Calculated properties

formula	symmetry	case	theory	result
hexagonal hafnium scandium nitride (Hf2ScN)	P6_3/mmc	biaxially strained by -1.5% in the (10-10) plane	DFT (PBEsol)	near-Fermi-level density of states (DOS, window half-width ≈ 0.2 eV) 1.018 states/eV per atom; strain-induced change in total energy 6.765 meV atom⁻¹; average in-plane stress (tensile positive) -4.294 GPa
trigonal Rh-Ni-Al compound RhNiAl	P3m1	-	DFT-LDA	near-Fermi-level density of states (DOS, window half-width ≈ 0.2 eV) 1.126 states/eV per atom; largest on-site spin moment 0.000 Bohr magnetons